DFT results

At the r²SCAN+rVV10 level, a free-standing (101) film of 8 cation layers cut from polar orthorhombic (Pca21) Hf0.5Zr0.5O2 (polar axis c, Hf and Zr in alternate planes, with 3 H2O taken up on each face and 1 × (H⁺ taken off on the positive face and H⁺ added on the negative face) per 37 Å² cell) (remark: not checked against measurements) shows an E_surf (mean of both faces, relative to the crystal and free H2O at 0 K) of -0.1 J m⁻² and an E − E_ref (ref.: bulk monoclinic P21/c with isolated H2O at 0 K) of 10.3 meV per cation.
At the LDA on r²SCAN+rVV10 geometries level, an antipolar o-HfO2 (100) film (Pbca, freestanding, 6 cation layers thick) (Miller indices referred to a 10.0 × 5.2 × 5.0 Å cell, clean surface) (remark: not checked against measurements; it may have no barrier to the lower form; only metastable) shows an E_surf (mean of both faces) of 2.2 J m⁻², a relative energy with the bulk monoclinic (P21/c) phase set to zero of 622.0 meV per cation and a vacuum-level difference ΔE_vac between the two sides (absolute value) of 0.00 eV.
According to HSE06 on r²SCAN+rVV10 geometries, a free-standing (101) film of 2 cation layers cut from rutile (P42/mnm) SnO2 (bare) (remark: not checked against measurements) has an E_surf (mean of both faces) of 1.5 J m⁻², an energy relative to bulk rutile (P42/mnm) of 1276.1 meV per cation and a vacuum-level difference ΔE_vac between the two sides (absolute value) of 0.00 eV.